DFT results

With a calculation of the electrons' pair interaction (RPA screening on LDA's bands, with Morel-Anderson retardation), we obtain for Y8C3N (R-3m) a renormalized Coulomb parameter μ* at a phonon frequency of 25 meV of 0.22.

With a calculation of the electrons' pair interaction (RPA screening on LDA's bands, with Morel-Anderson retardation), we obtain for Ga4Se3S2 (C2/m) a renormalized Coulomb parameter μ* at a phonon frequency of 25 meV of 0.08.

Calculations on B2 CoAl (Pm-3m) with a calculation of the electrons' pair interaction (RPA screening on LDA's bands, with Morel-Anderson retardation) yield a renormalized Coulomb parameter μ* at a phonon frequency of 25 meV of 0.09.